DFT results

r²SCAN+U+rVV10 run on orthorhombic Bi2NiO5 [Pbam] finished: formation energy = -1.10 eV atom⁻¹
DFT (r2SCAN) run on MgCdZnO3 [P21] finished: calculated smallest valence-to-conduction band separation at the same k-point = 1.58 eV